Computed values

At the HSE06 ΔSCF level, an O atom (bonded to 3 Al at 1.76 to 1.84 Å; 2.4 Å from the defect's centre; 1.0 Å into the amorphous Al2O3 from the interface) at an O vacancy (charge 0; 1.9 Å into the amorphous Al2O3 from the interface) in a stack of amorphous Al2O3 on β-Ga2O3(-201) (remark: atoms' shifts narrowly missed their lab check; one small model of the interface; the glass has partly ordered; includes this model's interface dipole) shows a shift in O 1s binding energy relative to the average O 1s line in pristine β-Ga₂O₃ of -0.46 eV.